r²SCAN run on Al3In3As4P2 (space group Cm) finished: computed band gap Eg = 1.4 eV